Within r2SCAN ΔSCF on r2SCAN+rVV10 geometries, a surface O atom (bonded to 5 La; 2.0 Å below the adsorbate-free surface's top heavy atom) beside the adsorbed product of the step HfCl4 → HfCl3* + Cl* on clean hexagonal La2O3(0001) (surface coverage 0.83 nm⁻²) (remark: its lab check passed, but had no case like this; the substrate's O line converged slowly; the product may have lower forms) is found to have a ΔBE_initial(O 1s) vs. substrate peak of -0.11 eV.

An O atom (bonded to 1 Ga at 1.78 Å and 2 Zn at 1.95 to 1.96 Å; 4.0 Å from the defect's centre; 1.3 Å into the amorphous InGaZnO4 from the interface) at an O vacancy with added N (charge +2; spin moment 1 μB; 2.6 Å into the amorphous InGaZnO4 from the interface) in a stack of amorphous Al2O3 on amorphous InGaZnO4 was studied in PBEsol ΔSCF on HSE06 geometries (remark: atoms' shifts narrowly missed their lab check; one small model of the interface; includes a wider rearrangement of the stack; atoms move off their sites), where its initial-state O 1s CLS vs. the mean line of the defect-free a-InGaZnO4 interior equals 0.35 eV and its final-state relaxation component of the oxygen 1s photoemission shift from the average line inside the amorphous InGaZnO4 before the defect is introduced equals 0.36 eV.

Within r2SCAN ΔSCF on r2SCAN+rVV10 geometries, an O atom (in a molecule with no bond to the surface; bonded to C; accepting 2 H bonds from O) of intact adsorbed MeCHO on amorphous SiO2 bearing 4.1 OH groups per square nanometer (surface coverage 0.69 nm⁻²) (remark: not checked against measurements; one small patch, and a learned potential made the glass; the surface is metastable, as it has a lower form; at best metastable, as a reacted form is lower) is found to have an initial-state part of the O 1s shift (relative to O bonded to C in gaseous MeCHO) of 1.70 eV.

O_C in cubic diamond (carbon) (charge +2, atom: O with 4 C at 1.67 Å, part of the defect) was studied in r2SCAN ΔSCF (remark: such values missed their lab check), where its O 1s BE shift due to initial-state effects, relative to the O_i defect at q = 0 equals 6.72 eV.

Within r2SCAN ΔSCF on r2SCAN+rVV10 geometries, a surface O atom (bonded to Mo of the adsorbate; 1.6 Å above the adsorbate-free surface's top heavy atom) beside reacted MoF6 (turned into F6MoO (with O from the slab, on Al)) on amorphous Al2O3 with a surface fluorine density of 7.2 nm⁻² (surface coverage 0.90 nm⁻²) (remark: its lab check passed, but had no case like this; one small patch, and a learned potential made the glass; the surface is metastable, as it has a lower form; other products may be lower) is found to have a ΔBE_initial(O 1s) vs. substrate peak of 2.57 eV.

Cl on O's site in monoclinic ZrO2 in P21/c (charge -1, on the O site with 3 Zr at 2.05 to 2.16 Å, atom: O with 4 Zr at 2.06 to 2.28 Å, 4.4 Å from the defect) was studied in r2SCAN ΔSCF (remark: such values missed their lab check), where its O 1s initial-state CLS vs. the equivalent site in defect-free bulk equals 0.27 eV.

An O atom (in HO2; bonded to O, and to Zn of the surface; accepting an H bond from O) of reacted H2O2 (split into HO2 (on Zn) and H (on O)) on clean surface of InGaZnO4 in the amorphous phase (surface coverage 0.86 nm⁻²) was studied in r2SCAN ΔSCF on r2SCAN+rVV10 geometries (remark: not checked against measurements; one small patch, and a learned potential made the glass; other products may be lower), where its initial-state part of the O 1s shift (relative to O bonded to H and O in gaseous H2O2) equals 0.17 eV.

Within r2SCAN ΔSCF on r2SCAN+rVV10 geometries, an O atom (in ClMoO2; bonded to Mo, and to Zn of the surface) of the adsorbed product of the step O-H* + MoO2Cl2 → O-MoO2Cl* + HCl on hydroxylated wurtzite ZnO(0001), with 5.6 bridging OH per nm² (coverage 0.92 per nm²) (remark: not checked against measurements; the slab has an unscreened polarization field; the product may have lower forms) is found to have an O 1s CLS in the initial-state approximation, relative to O bonded to Mo in isolated MoO2Cl2 molecules of -3.31 eV.

Within PBEsol ΔSCF on HSE06 geometries, an O atom (bonded to 1 Si at 1.61 Å and 1 Al at 1.74 Å with an angle of 168°; 3.3 Å from the defect's centre; 1.2 Å into the amorphous Al2O3 from the interface) at a Si dangling bond (backed by three Si) (charge 0; spin moment 1 μB; 0.6 Å into the Si from the interface) in a stack of Al2O3 on (001) silicon (remark: atoms' shifts narrowly missed their lab check; one small model of the interface) is found to have an initial-state term of ΔEB(O 1s) relative to the same atom in the defect-free model of -0.02 eV and a final-state relaxation contribution to the O 1s BE shift vs. the same atom with no defect of -0.02 eV.

A surface O atom (bonded to O and 2 Hf; 2.2 Å below the adsorbate-free surface's top heavy atom) beside reacted F2 (split into 2 × F (on Hf)) on amorphous HfO2 with 6.7 OH per nm² (coverage 0.84 per nm²) was studied in r2SCAN ΔSCF on r2SCAN+rVV10 geometries (remark: its lab check passed, but had no case like this; one small patch, and a learned potential made the glass; other products may be lower), where its ΔBE_initial(O 1s) vs. substrate peak equals 2.50 eV.

Within PBEsol ΔSCF on HSE06 geometries, an O atom (bonded to 2 Si at 1.61 to 1.62 Å with an angle of 159°; 3.5 Å from the defect's centre; 0.2 Å into the Si from the interface) at a Si dangling bond (backed by three O) (charge 0; spin moment 1 μB; 2.6 Å into the amorphous SiO2 from the interface) in a stack of SiO2-covered Si(001) (model #2) (remark: atoms' shifts narrowly missed their lab check; one small model of the interface; includes this model's interface dipole) is found to have an initial-state O 1s CLS vs. the mean line of the defect-free a-SiO2 interior of -0.08 eV and a final-state relaxation component of the oxygen 1s photoemission shift from the average line inside the amorphous SiO2 before the defect is introduced of -1.04 eV.

An O atom (in O2; bonded to O, and to Ge of the surface; one of 2 alike) of reacted O3 (split into O (on Ge) and O2 (on Ge)) on bare Ge(100) in the p(2×2) buckled-dimer reconstruction (surface coverage 0.78 nm⁻²) was studied in r2SCAN ΔSCF on r2SCAN+rVV10 geometries (remark: not checked against measurements; other products may be lower), where its initial-state component of the O 1s binding-energy shift with respect to O bonded to one other O in the free O3 molecule equals -1.96 eV.

An O atom (bonded to 1 Si at 1.63 Å and 2 Hf at 2.13 to 2.20 Å; 4.6 Å from the defect's centre; 1.0 Å into the amorphous HfO2 from the interface) at an O vacancy (charge -1; spin moment 1 μB; 3.1 Å into the amorphous SiO2 from the interface) in a stack of amorphous HfO2 on amorphous SiO2 was studied in PBEsol ΔSCF on HSE06 geometries (remark: atoms' shifts narrowly missed their lab check; one small model of the interface), where its initial-state term of ΔEB(O 1s) relative to the same atom in the defect-free model equals -0.29 eV and its final-state relaxation contribution to the O 1s BE shift vs. the same atom with no defect equals -0.02 eV.

An O atom (bonded to 1 Al at 1.86 Å and 2 Zr at 2.05 to 2.13 Å; 2.9 Å from the defect's centre; 1.6 Å into the amorphous ZrO2 from the interface) at an O vacancy (charge +1; spin moment 1 μB; 3.1 Å into the amorphous ZrO2 from the interface) in a stack of ZrO2 on Al2O3 (both amorphous) was studied in PBEsol ΔSCF on HSE06 geometries (remark: atoms' shifts narrowly missed their lab check; one small model of the interface; includes a wider rearrangement of the stack), where its initial-state term of ΔEB(O 1s) relative to the same atom in the defect-free model equals 0.55 eV and its final-state relaxation contribution to the O 1s BE shift vs. the same atom with no defect equals -0.03 eV.

Within r2SCAN ΔSCF on r2SCAN+rVV10 geometries, an O atom (in CO2; bonded to C) of reacted CO2 (inserted into a surface Si-Si bond) on Si(100)-(2×1), with one OH and one H on each dimer, and every OH on the same side of the row (coverage 0.85 per nm²) (remark: not checked against measurements; other products may be lower) is found to have an O 1s CLS in the initial-state approximation, relative to O bonded to C in isolated CO2 molecules of -1.98 eV.

Within PBEsol ΔSCF on HSE06 geometries, an O atom (bonded to 1 Al at 1.82 Å and 2 Hf at 2.07 to 2.17 Å; 1.6 Å from the defect's centre; 1.3 Å into the amorphous HfO2 from the interface) at an O vacancy (charge +1; spin moment 1 μB; 1.7 Å into the amorphous HfO2 from the interface) in a stack of HfO2 on Al2O3 (both amorphous) (remark: atoms' shifts narrowly missed their lab check; one small model of the interface; includes a wider rearrangement of the stack; the carrier is trapped on other atoms nearby) is found to have an initial-state term of ΔEB(O 1s) relative to the same atom in the defect-free model of -0.08 eV and a final-state relaxation contribution to the O 1s BE shift vs. the same atom with no defect of -0.12 eV.

Within PBEsol ΔSCF on HSE06 geometries, an O atom (bonded to 2 Si at 1.63 to 1.66 Å with an angle of 130°; 3.4 Å from the defect's centre; 0.8 Å into the amorphous SiO2 from the interface) at a Si dangling bond (backed by two Si and one Ge) (charge 0; spin moment 1 μB; 0.8 Å into the Si0.5Ge0.5 from the interface) in a stack of SiO2 on strained Si0.5Ge0.5(001) lattice-matched in plane to Si (remark: atoms' shifts narrowly missed their lab check; one small model of the interface; the alloy is an ordered stand-in) is found to have an initial-state O 1s CLS vs. the mean line of the defect-free a-SiO2 interior of -0.07 eV and a final-state relaxation component of the oxygen 1s photoemission shift from the average line inside the amorphous SiO2 before the defect is introduced of -1.12 eV.

Within r2SCAN ΔSCF on r2SCAN+rVV10 geometries, a surface O atom (bonded to O and 3 Ti; 0.5 Å below the adsorbate-free surface's top heavy atom; one of 2 alike) beside reacted F2 (split into 2 × F (on Ti)) on bare anatase TiO2(101) (coverage 0.86 per nm²) (remark: its lab check passed, but had no case like this; other products may be lower) is found to have a ΔBE_initial(O 1s) vs. substrate peak of 2.05 eV.

Within r2SCAN ΔSCF on r2SCAN+rVV10 geometries, an O atom (bonded to C; O-C 1.14 Å; one of 3 alike) of intact adsorbed Mo(CO)6 on pristine iridium (111) substrate (surface coverage 0.98 nm⁻²) (remark: not checked against measurements; at best metastable, as a reacted form is lower) is found to have an initial-state part of the O 1s shift (relative to O bonded to C in gaseous hexacarbonylmolybdenum, after adding the adsorbate-free surface's work function) of 0.04 eV.

An O atom (bonded to 1 H at 0.99 Å, 1 Ga at 2.08 Å, 1 In at 2.27 Å and 1 Hf at 2.33 Å; bonded to the added H; 2.0 Å into the amorphous In3GaZn2O8 from the interface) at N on O's site with added H (charge +3; spin moment 1 μB; 1.8 Å into the amorphous In3GaZn2O8 from the interface) in a stack of HfO2 on In3GaZn2O8 (both amorphous) was studied in PBEsol ΔSCF on HSE06 geometries (remark: atoms' shifts narrowly missed their lab check; one small model of the interface; includes a wider rearrangement of the stack; atoms move off their sites; a lower structure may be missing), where its initial-state term of ΔEB(O 1s) relative to the same atom in the defect-free model equals 1.48 eV and its final-state relaxation contribution to the O 1s BE shift vs. the same atom with no defect equals 0.55 eV.

Within r2SCAN ΔSCF on r2SCAN+rVV10 geometries, an O atom (in ClMoO2; bonded to Mo) of the adsorbed product of the step MoO2Cl2 → MoO2Cl* + Cl* on pristine (110) facet of rutile-type SnO2 (surface coverage 0.78 nm⁻²) (remark: not checked against measurements; the product may have lower forms) is found to have an O 1s CLS in the initial-state approximation, relative to O bonded to Mo in isolated MoO2Cl2 molecules of 0.76 eV.

An O atom (bonded to 2 Hf at 2.06 to 2.11 Å and 1 Zr at 2.14 Å; 2.7 Å from the defect's centre; 5.7 Å into the orthorhombic Hf0.5Zr0.5O2 from the interface) at an O vacancy (charge +1; spin moment 1 μB; 3.0 Å into the orthorhombic Hf0.5Zr0.5O2 from the interface) in a stack of orthorhombic-phase (100) Hf0.5Zr0.5O2 on top of a-SiO2 was studied in PBEsol ΔSCF on HSE06 geometries (remark: atoms' shifts narrowly missed their lab check; one small model of the interface; the alloy is an ordered stand-in), where its initial-state part of the O 1s shift (relative to the mean line inside the orthorhombic Hf0.5Zr0.5O2 without the defect) equals 0.21 eV and its final-state binding-energy shift ΔE_final of O 1s w.r.t. the interior average of defect-free o-phase Hf0.5Zr0.5O2 equals -0.12 eV.

An O atom (bonded to 2 Si at 1.69 to 1.70 Å with an angle of 115°; 2.3 Å from the defect's centre; 2.1 Å into the amorphous Si3N4 from the interface) at a Si dangling bond (backed by three N) (charge 0; spin moment 1 μB; 2.3 Å into the amorphous Si3N4 from the interface) in a stack of SiO2/Si3N4 (model 2) was studied in PBEsol ΔSCF on HSE06 geometries (remark: atoms' shifts narrowly missed their lab check; one small model of the interface), where its initial-state term of ΔEB(O 1s) relative to the same atom in the defect-free model equals 0.13 eV and its final-state relaxation contribution to the O 1s BE shift vs. the same atom with no defect equals -0.13 eV.

An O atom (bonded to H and C, and to Mg of the surface; donating an H bond to O) of intact adsorbed acetylacetone (enol) on bare MgO(100) (coverage 0.71 per nm²) was studied in r2SCAN ΔSCF on r2SCAN+rVV10 geometries (remark: at best metastable, as a reacted form is lower), where its ΔBE_initial(O 1s) vs. substrate peak equals 4.17 eV.

An O atom (bonded to 2 Si at 1.61 to 1.67 Å with an angle of 139°; 3.3 Å from the defect's centre; 0.7 Å into the amorphous SiO2 from the Si/SiO2 interface at the channel's upper face) at a Si dangling bond (backed by three Si, a centre of the Pb family) (charge 0; spin moment 1 μB; 0.8 Å into the Si from the Si/SiO2 interface at the channel's upper face) in a stack of HfO2/SiO2 on Si(110) was studied in PBEsol ΔSCF on HSE06 geometries (remark: atoms' shifts narrowly missed their lab check; one small model of the interface), where its initial-state term of ΔEB(O 1s) relative to the same atom in the defect-free model equals 0.00 eV and its final-state relaxation contribution to the O 1s BE shift vs. the same atom with no defect equals -0.02 eV.

Within PBEsol ΔSCF on HSE06 geometries, an O atom (bonded to 2 Si at 1.60 to 1.67 Å with an angle of 148°; 3.4 Å from the defect's centre; 1.6 Å into the amorphous SiO2 from the interface at the C face (000-1) of 4H-SiC) at interstitial C (charge -1; spin moment 1 μB; 0.4 Å into the amorphous SiO2 from the interface at the C face (000-1) of 4H-SiC) in a stack of model 3 of the polar SiO2/4H-SiC interfaces (remark: atoms' shifts narrowly missed their lab check; one small model of the interface; a lower structure may be missing) is found to have an initial-state O 1s CLS vs. the mean line of the defect-free a-SiO2 interior of -1.08 eV and a final-state relaxation component of the oxygen 1s photoemission shift from the average line inside the amorphous SiO2 before the defect is introduced of -0.73 eV.

Within PBEsol ΔSCF on HSE06 geometries, an O atom (bonded to 2 Si at 1.65 to 1.66 Å with an angle of 148°; 1.7 Å from the defect's centre; 0.1 Å into the Si0.75Ge0.25 from the Si0.75Ge0.25/SiO2 interface at the channel's upper face) at a Si dangling bond (backed by one Ge, one O and one Si) (charge 0; spin moment 1 μB; 0.6 Å into the Si0.75Ge0.25 from the Si0.75Ge0.25/SiO2 interface at the channel's upper face) in a stack of HfO2 with an interfacial layer of SiO2 on Si0.75Ge0.25(001) strained to match silicon (remark: atoms' shifts narrowly missed their lab check; one small model of the interface; the alloy is an ordered stand-in; includes this model's interface dipole) is found to have an initial-state part of the O 1s shift (relative to the mean line inside the amorphous SiO2 on the channel's upper face without the defect) of 0.07 eV and a final-state (screening) part of the O 1s shift (relative to the mean line inside the amorphous SiO2 on the channel's upper face without the defect) of -1.21 eV.

An O atom (bonded to 2 Si at 1.63 to 1.65 Å with an angle of 121°; 3.4 Å from the defect's centre; 1.8 Å into the Si from the interface) at a Si dangling bond (backed by three Si, a model of the Pb1 centre) (charge 0; spin moment 1 μB; 1.1 Å into the Si from the interface) in a stack of Si4O5N2 on (001) silicon was studied in PBEsol ΔSCF on HSE06 geometries (remark: atoms' shifts narrowly missed their lab check; one small model of the interface), where its initial-state term of ΔEB(O 1s) relative to the same atom in the defect-free model equals 0.00 eV and its final-state relaxation contribution to the O 1s BE shift vs. the same atom with no defect equals -0.07 eV.

Within PBEsol ΔSCF on HSE06 geometries, an O atom (bonded to 3 Al at 1.71 to 1.87 Å; 2.7 Å from the defect's centre; 5.2 Å into the amorphous Al2O3 from the interface at the Ga face (0001) of Al0.25Ga0.75N) at an O vacancy (charge +1; spin moment 1 μB; 3.2 Å into the amorphous Al2O3 from the interface at the N face (000-1) of Al0.25Ga0.75N) in a stack of Al2O3 on Al0.25Ga0.75N(0001) (remark: atoms' shifts narrowly missed their lab check; one small model of the interface; the glass has partly ordered) is found to have an initial-state term of ΔEB(O 1s) relative to the same atom in the defect-free model of 0.79 eV and a final-state relaxation contribution to the O 1s BE shift vs. the same atom with no defect of -0.15 eV.

Within r2SCAN ΔSCF on r2SCAN+rVV10 geometries, an O atom (in C9H10O3Ru; bonded to C) of reacted tricarbonyl(2,3-dimethylbutadiene)ruthenium (split into C8H10O2Ru (on Ru) and CO (on Ru)) on pristine ruthenium (0001) substrate (surface coverage 0.99 nm⁻²) (remark: not checked against measurements; other products may be lower) is found to have an initial-state part of the O 1s shift (relative to O bonded to C in gaseous Ru(dmbd)(CO)3, after adding the adsorbate-free surface's work function) of 0.50 eV.

An O atom (bonded to 2 Al at 1.80 to 1.88 Å and 1 Zn at 1.90 Å; 2.8 Å from the defect's centre; 0.1 Å into the amorphous InGaZn4O7 from the interface) at C on O's site with added H (charge +4; spin moment 1 μB; 1.6 Å into the amorphous InGaZn4O7 from the interface) in a stack of amorphous Al2O3 on amorphous InGaZn4O7 was studied in PBEsol ΔSCF on HSE06 geometries (remark: atoms' shifts narrowly missed their lab check; one small model of the interface; includes a wider rearrangement of the stack; a lower structure may be missing), where its initial-state O 1s CLS vs. the mean line of the defect-free a-InGaZn4O7 interior equals -0.10 eV and its final-state relaxation component of the oxygen 1s photoemission shift from the average line inside the amorphous InGaZn4O7 before the defect is introduced equals 0.90 eV.

An O atom (bonded to Ru) of intact adsorbed RuO4 on pristine tungsten (110) substrate (surface coverage 0.88 nm⁻²) was studied in r2SCAN ΔSCF on r2SCAN+rVV10 geometries (remark: not checked against measurements; partly dissociated, with a bond stretched by over 18%; at best metastable, as a reacted form is lower), where its O 1s CLS in the initial-state approximation, relative to O bonded to Ru in gas-phase RuO4, after addition of the adsorbate-free slab's work function equals -0.78 eV.